{"formula": "ScZr4N5(110) surface", "sg": "I4/m, no. 87", "case": "t_film = 5.1 Å", "xc": "HSE06 hybrid DFT", "density of states within about 0.2 eV of the Fermi energy [states/eV per atom]": 0.248}